Simulation summary

- In3Ag3Cd2 (P-6m2): PET-MAD-S 1.6 (machine-learned potential) lowest zone-center optical phonon frequency (negative if imaginary) 37.26 cm-1
- BiSbSe3, 2D slab: PET-OMAD-S (machine-learned potential) mean in-plane stiffness (2D Young's modulus) 46.84 N/m
- L10 MnPt: DFT (r2SCAN) (remark: not the ground state) density of states within about 0.2 eV of the Fermi energy 0.231 states/eV per atom, Fermi-surface average of vF 9.904 10⁵ m/s, spin polarization P close to the Fermi level -3.78 %, VRH shear modulus G 81.37 GPa, VRH Young's modulus 212.8 GPa, C11 294.6 GPa
- rock-salt thallium bromide, using the TlI cell parameters: DFT-PBE electron effective mass 0.40 m0 [observed: unstrained TlBr (phase not stated): electron mass 0.525 m_e (polaron mass, at 5 K or lower, cyclotron resonance)]